Simulation summary

PBEsol predicts that 3C-BN (thickness 10 µm, doping 1e16 cm⁻³) has a formation energy relative to the binaries of 0.0 meV atom⁻¹.

PBEsol gives a 1.1 µm AlGaAs$_{2}$ film with a doping density of 1 × 10^15 cm^-3 a formation energy relative to the binaries of 4.4 meV atom⁻¹.

PBEsol predicts that GaIn3As4 at +1.3% strain has a formation energy relative to the binaries of 13.2 meV atom⁻¹.

PBEsol gives a 0.66 µm Al$_{3}$InP$_{4}$ film with a doping density of 1 × 10^15 cm^-3 a formation energy relative to the binaries of 8.6 meV atom⁻¹.

PBEsol predicts that a 3C-AlN voltage-blocking layer 30 µm thick with a dopant concentration of 2·10¹⁵ cm⁻³ has a formation energy relative to the binaries of 22.7 meV atom⁻¹.

PBEsol predicts that 20 µm of 2H-BP, doped to 4e15 cm⁻³ has a formation energy relative to the binaries of 7.2 meV atom⁻¹.

PBEsol gives a 20-µm-thick 4H-Al$_{3}$InN$_{4}$ layer with a doping concentration of 4 × 10¹⁵ cm⁻³ a formation energy relative to the binaries of 97.3 meV atom⁻¹.

PBEsol predicts that 3C-GaP (thickness 10 µm, doping 1e16 cm⁻³) has a formation energy relative to the binaries of 0.0 meV atom⁻¹.

PBEsol predicts that GaSb at +1.2% strain has a formation energy relative to the binaries of 0.0 meV atom⁻¹.

PBEsol gives Ga4As3Sb at +1.7% strain a formation energy relative to the binaries of 25.4 meV atom⁻¹.

PBEsol predicts that 1.5 µm of AlAs, doped to 5e15 cm⁻³ has a formation energy relative to the binaries of 0.0 meV atom⁻¹.

PBEsol predicts that a 0.65 µm AlSb film with a doping density of 1 × 10^15 cm^-3 has a formation energy relative to the binaries of 0.0 meV atom⁻¹.

PBEsol gives AlGaIn2As2Sb2 at −1.2% strain a formation energy relative to the binaries of 75.2 meV atom⁻¹.

PBEsol gives GaInSb$_{2}$ deformed to +0.9% strain a formation energy relative to the binaries of 15.6 meV atom⁻¹.

PBEsol gives Ga3InAs4 at +1.8% strain a formation energy relative to the binaries of 17.3 meV atom⁻¹.

PBEsol predicts that a 1.13 µm Ga$_{2}$AsP film with a doping density of 1 × 10^15 cm^-3 has a formation energy relative to the binaries of 8.4 meV atom⁻¹.

PBEsol predicts that 0.95 µm of InP, doped to 1e15 cm⁻³ has a formation energy relative to the binaries of 0.0 meV atom⁻¹.

PBEsol predicts that In$_{4}$As$_{3}$P deformed to +0.4% strain has a formation energy relative to the binaries of 4.3 meV atom⁻¹.